Calculated properties

PBEsol predicts that Ge substituting for Al in LaAg6Al2 (space group P4/mmm) (1 in 8) has a substitutional energy of -0.41 eV.